Computed values

Mg2Zn3O5 (space group Cm) (-0.5% biaxial strain in the (001) plane) was studied in r2SCAN, where its elastic strain energy equals 0.275 meV per atom and its mean in-plane stress σ<sub>∥</sub> (positive = tensile) equals -0.710 GPa. Within MACE-MPA-0 (machine-learned potential), RuFe<sub>2</sub>Pd (space group P4/mmm) (-0.75% (100) biaxial strain) (remark: not the ground state) is found to have an elastic strain energy of 0.149 meV per atom and a mean in-plane stress σ<sub>∥</sub> (positive = tensile) of -0.182 GPa. Within PET-OMat-S (machine-learned potential), ordered PbHf<sub>0.5</sub>Ti<sub>0.5</sub>O<sub>3</sub> (space group I4/m) (-0.75% (001) biaxial strain) is found to have an elastic strain energy of 1.294 meV per atom and a mean in-plane stress σ<sub>∥</sub> (positive = tensile) of -2.097 GPa. ordered GaAs<sub>0.5</sub>Sb<sub>0.5</sub> (space group P3m1) (+1% (0001) biaxial strain) was studied in r²SCANh (remark: doubtful: it includes the strain energy of another functional's geometry), where its elastic strain energy equals 7.736 meV per atom. Within PBE, LaYAl<sub>2</sub>O<sub>6</sub> (space group I-42m) (-1.5% (001) biaxial strain) is found to have an elastic strain energy of 5.232 meV per atom and a mean in-plane stress σ<sub>∥</sub> (positive = tensile) of -5.096 GPa. Within PBEsol, ordered Mg<sub>0.5</sub>Cd<sub>0.5</sub>Te (space group I-42d) (+1% uniaxial strain parallel to [001]) is found to have an elastic strain energy of 0.233 meV per atom and a uniaxial stress (tension positive) of 0.226 GPa. Within PET-OMat-S (machine-learned potential), Na4SiO4 (space group P-1) (-2% uniaxial strain along [010]) is found to have an elastic strain energy of 1.487 meV per atom and a uniaxial stress (tension positive) of -1.789 GPa. SrZrO3 (space group Imma) (+2.4% shear strain between [010] and [001]) was studied in PBEsol, where its elastic strain energy equals 1.904 meV per atom and its shear stress equals 1.859 GPa. Within MACE-MPA-0 (machine-learned potential), zinc selenide (ZnSe) (+3% equibiaxial strain in (001), other strain components zero) is found to have an elastic strain energy of 15.33 meV per atom and a mean in-plane stress σ<sub>∥</sub> (positive = tensile) of 3.205 GPa. Within PET-OMat-S (machine-learned potential), Ba<sub>3</sub>HfTi<sub>2</sub>O<sub>9</sub> (space group Pmm2) (+2.4% (100) biaxial strain) is found to have an elastic strain energy of 10.88 meV per atom and a mean in-plane stress σ<sub>∥</sub> (positive = tensile) of 4.765 GPa. SiGe (space group Pmna) (-3% biaxial strain in the (001) plane) was studied in PET-MAD-S 1.6 (machine-learned potential), where its elastic strain energy equals 16.70 meV per atom and its mean in-plane stress σ<sub>∥</sub> (positive = tensile) equals -4.368 GPa. Within LDA, Ge2STe (space group Pm) (-1.6% biaxial strain in the (001) plane) is found to have an elastic strain energy of 4.818 meV per atom and a mean in-plane stress σ<sub>∥</sub> (positive = tensile) of -2.090 GPa. Within PET-OMat-S (machine-learned potential), MgLaHg<sub>2</sub> (space group Fm-3m) (+2% uniaxial strain parallel to [110]) is found to have an elastic strain energy of 1.170 meV per atom and a uniaxial stress (tension positive) of 0.753 GPa. Within PET-OMat-S (machine-learned potential), GeSi<sub>2</sub>N<sub>4</sub> (space group P2<sub>1</sub>/m) (+2% (001) biaxial strain) is found to have an elastic strain energy of 10.93 meV per atom and a mean in-plane stress σ<sub>∥</sub> (positive = tensile) of 7.579 GPa. indium phosphide (InP) (+0.75% uniaxial strain parallel to [110]) was studied in PET-MAD-S 1.6 (machine-learned potential), where its elastic strain energy equals 0.247 meV per atom and its uniaxial stress (tension positive) equals 0.510 GPa. Within PET-OMat-S (machine-learned potential), RuCoPdSi<sub>6</sub> (space group I4mm) (+1.2% (110) biaxial strain) is found to have an elastic strain energy of 1.823 meV per atom and a mean in-plane stress σ<sub>∥</sub> (positive = tensile) of 1.710 GPa. Within PBEsol, ZrTa<sub>4</sub>W<sub>3</sub>C<sub>8</sub> (space group R3m) (-0.8% (0001) biaxial strain) (remark: doubtful) is found to have an elastic strain energy of 2.261 meV per atom. Within SevenNet-0 (machine-learned potential), CaCl2 (space group Fm-3m) (+3.38% shear strain between [110] and [001]) is found to have an elastic strain energy of 0.248 meV per atom and a shear stress of 0.094 GPa. germanium carbide (GeC) (space group Cm) (+2.4% [010] uniaxial strain, lateral dimensions fixed) was studied in PET-OMAD-S (machine-learned potential), where its elastic strain energy equals 6.607 meV per atom and its uniaxial stress (tension positive) equals 6.823 GPa. Within GFN1-xTB (tight binding), SnGe4Si (space group C2) (+3.6% shear strain between [100] and [010]) is found to have an elastic strain energy of 4.123 meV per atom and a shear stress of 1.634 GPa. Within PBE, In2AlAsSb2 (space group Imm2) (-4.5% biaxial strain in the (001) plane) (remark: doubtful) is found to have an elastic strain energy of 29.44 meV per atom. Co2Cu3Al2 (space group R3m) (+1% biaxial strain in the (0001) plane, other dimensions held) was studied in PET-OMat-S (machine-learned potential), where its elastic strain energy equals 2.229 meV per atom and its mean in-plane stress σ<sub>∥</sub> (positive = tensile) equals 2.828 GPa. Zn3InGaO6 (space group R3m) (+1.5% uniaxial strain along [0001]) was studied in PET-MAD-S 1.6 (machine-learned potential), where its elastic strain energy equals 1.640 meV per atom and its uniaxial stress (tension positive) equals 2.954 GPa. ordered ZnSe<sub>0.5</sub>Te<sub>0.5</sub> (space group P3m1) (+1.5% shear deformation between [1-100] and [0001]) was studied in MACE-MPA-0 (machine-learned potential), where its elastic strain energy equals 0.341 meV per atom and its shear stress equals 0.271 GPa. Within PET-MAD-S 1.6 (machine-learned potential), ordered Hf<sub>0.5</sub>Zr<sub>0.5</sub>N (space group P-6m2) (+2.4% uniaxial strain parallel to [0001]) is found to have an elastic strain energy of 10.21 meV per atom and a uniaxial stress (tension positive) of 11.39 GPa. Y<sub>3</sub>Sc<sub>4</sub>GaN<sub>8</sub> (space group Pmmm) (-2% uniaxial strain parallel to [100]) was studied in PET-MAD-S 1.6 (machine-learned potential), where its elastic strain energy equals 5.055 meV per atom and its uniaxial stress (tension positive) equals -6.590 GPa. In<sub>2</sub>Ga<sub>5</sub>As<sub>7</sub> (space group R3m) (+2% equibiaxial strain in (0001), other strain components zero) was studied in GFN1-xTB (tight binding), where its elastic strain energy equals 7.711 meV per atom and its mean in-plane stress σ<sub>∥</sub> (positive = tensile) equals 2.410 GPa. t-zirconia (+1.5% (110) biaxial strain) was studied in PBE, where its elastic strain energy equals 4.998 meV per atom and its mean in-plane stress σ<sub>∥</sub> (positive = tensile) equals 4.849 GPa. Within Tersoff (force field), ordered Ge<sub>0.625</sub>Si<sub>0.375</sub> (space group P3m1) (-3.6% [0001] uniaxial strain, lateral dimensions fixed) is found to have an elastic strain energy of 15.80 meV per atom and a uniaxial stress (tension positive) of -6.652 GPa. MgPbZr<sub>2</sub>S<sub>6</sub> (space group Pmm2) (+1% (100) biaxial strain) was studied in PBEsol (remark: doubtful: the cells may differ in a second way, such as a distortion that only some of them made, so their differences needn't come from the stated change), where its elastic strain energy equals 0.980 meV per atom and its mean in-plane stress σ<sub>∥</sub> (positive = tensile) equals 0.664 GPa. Within PET-OMat-S (machine-learned potential), TiTaGe<sub>2</sub>Si<sub>2</sub> (space group F222) (-0.75% uniaxial strain parallel to [100]) is found to have an elastic strain energy of 0.657 meV per atom and a uniaxial stress (tension positive) of -1.877 GPa. PbCd<sub>2</sub>F<sub>6</sub> (space group I4/mmm) (+3% (001) biaxial strain) was studied in PET-MAD-S 1.6 (machine-learned potential), where its elastic strain energy equals 12.62 meV per atom and its mean in-plane stress σ<sub>∥</sub> (positive = tensile) equals 4.564 GPa.